Simulation summary

## bare θ-TaN(0001), ending in Ta, surface Ta atom (bonded to 3 N, and to Si and Cl of the adsorbate; level with the adsorbate-free surface's top heavy atom) beside reacted SiMe3Cl (split into C2H6Si (on Ta), CH3 (on Ta) and Cl (on Ta)), adsorbate coverage of 1.12 per nm²
PBEsol ΔSCF on r2SCAN+rVV10 geometries results
remark: its lab check passed, but had no case like this; the surface is metastable, as it has a lower form; other products may be lower
core-level Ta 4f7/2 binding-energy shift (relative to the substrate's own line): -0.67 eV